Calculated properties

crystal  functional  remark  energy barrier for the surface reaction from the adsorbed initial state [eV]
reaction TiCpCl* → Ti(Cp)* + Cl* on Al-terminated γ-TiAl(110)  rev-vdW-DF2  this method missed its lab check  0.45